| formula | case | functional | remark | shortest Mo_ads–Mo_surf distance [Å] | d_min(Cl–Mo), adsorbate Cl to surface Mo [Å] | d_min(O–Mo), adsorbate O to surface Mo [Å] | longest Mo-Cl bond length in the adsorbate [Å] | d_Mo–O of the adsorbed species [Å] |
|---|---|---|---|---|---|---|---|---|
| MoOCl3 adsorbed on Mo(110) precovered with 7.1 CH3 per nm² | 1.12 nm² cell | rev-vdW-DF2 | the layer rearranges into a higher form than its reference, and a lower one may exist | 2.52 | 2.56 | 2.06 | 2.55 | 2.15 |